Calculations on NH2 on amorphous SiO2 with 4.1 OH/nm² (associative (non-dissociative) adsorption at 0.69 nm⁻²) with r²SCAN+rVV10 (remark: one small patch, and a learned potential made the glass; the surface is metastable, as it has a lower form) yield a surface deformation energy of 0.09 eV, an adsorbate deformation energy of 0.01 eV, an adsorbate-surface interaction energy E_int at the adsorbed geometry of -0.84 eV, a change in nonlocal dispersion energy on adsorption of -0.11 eV, a change in zero-point energy upon adsorption of 0.10 eV and a maximum adsorbate vibrational wavenumber (harmonic approximation) of 3496 cm⁻¹.